* SnSSe, sheet: HSE06@PBE (remark: doubtful) E_vac − E_VBM 6.88 eV
* orthorhombic GeSi2O6 [C222], pressurized to 12 GPa: DFT (PBEsol) mean atomic volume 13.2 A^3/atom